Q: What does PBEsol on r²SCAN+rVV10 geometries give for a substrate-free Hf0.5Zr0.5O2 film with a thickness of 6 cation layers, cut parallel to the (010) plane of the polar Pca21 crystal (c-axis polarization, alternating hafnium and zirconium planes, HCl uptake of 1 per 27 Å² per side) (remark: not checked against measurements; the bare film is only metastable)?
A: The binding energy per adsorbed HCl relative to the pristine film (negative for favorable binding) is -1.941 eV.

Q: What does PBEsol on r²SCAN+rVV10 geometries give for an isolated slab with 8 metal-atom layers built from bulk P42/nmc HfO2 in the (112) orientation (orientation given for a 3.6 × 3.6 × 5.2 Å bulk cell, each surface carrying 3 adsorbed HF per 36 Å²) (remark: not checked against measurements; the bare film is only metastable; it may have no barrier to the lower form; only metastable)?
A: The binding energy per adsorbed HF relative to the pristine film (negative for favorable binding) is -2.013 eV.

Task: estimate the HSE06 on r²SCAN+rVV10 geometries result for a substrate-free ZrO2 film with a thickness of 4 cation layers, cut parallel to the (101) plane of the polar Pca21 crystal (Ps along c, 1 × (F⁻ adsorbed on the + face, F replacing O on the − face) per cell of area 37 Å²) (remark: not checked against measurements; the bare film is only metastable).
Answer: formation energy per surface charge pair from the bare film and HF, with H2O as byproduct (negative values are favorable) -3.359 eV and ionization energy shift with respect to the bare film (referenced to the bulk band edge, average of both faces) 1.23 eV